Calculated properties

We ran transition-state theory on HSE06-D3(BJ)//r²SCAN+rVV10 on the reaction Si3H8(g) + H* → Si2H5* + SiH4(g) (exchange with a surface group; the molecule's Si atom gives one of its own H atoms to the leaving group, and takes the surface's) at a surface Si atom on H-terminated Si(110) (1.25 nm² cell) (remark: not checked against measurements) and found that its common logarithm of the rate constant in s⁻¹ for the adsorbed reactant to cross the barrier at 800 °C is 4.3 and its common logarithm of the rate constant in s⁻¹ for the adsorbed reactant to cross the barrier at 1000 °C is 5.6. When the etch step (*O)2SnF2 + HF(g) → (*O)SnF3···*OH (HF adding across the Sn-O back bond; once the site has reacted with 1 HF; Sn in place of the reacting Si atom; the site also has a dative bond to *OH) on α-cristobalite SiO2(101) at a single-silanol coverage of 4.9 groups/nm² (1.63 nm² cell) is calculated with transition-state theory on r²SCAN+rVV10 (remark: this method missed its lab check on barriers), the log10 of the rate constant in s⁻¹ for passage from the adsorbed state through the TS at 25 °C is 10.0, the log10 of the rate constant in s⁻¹ for passage from the adsorbed state through the TS at 250 °C is 11.1 and the log10 of the rate constant in s⁻¹ for passage from the adsorbed state through the TS at 600 °C is 11.7. We ran transition-state theory on HSE06-D3(BJ)//r²SCAN+rVV10 on the reaction Ge (second layer) + Si (top layer) → Ge (top layer) + Si (second layer) (direct exchange between the top two layers; the two bonded atoms swap places directly, with no adatom or vacancy to help) on bare silicon (001) wafer surface, 2×1 reconstructed (2.36 nm² cell) (remark: not checked against measurements; a bare dimer is flat rather than buckled in some state) and found that its log10 of k in 1/s for the activated step at a temperature of 400 °C is 0.6, its log10 of k in 1/s for the activated step at a temperature of 600 °C is 3.6, its log10 of k in 1/s for the activated step at a temperature of 800 °C is 5.4 and its log10 of k in 1/s for the activated step at a temperature of 1000 °C is 6.6.